DFT results

ScInCrO₆ [Fmm2] was studied in PET-MAD-S 1.6 (machine-learned potential), where its energy of mixing from In2CrO6 and Sc2CrO6 in the I-42m structure equals 13.50 meV/atom.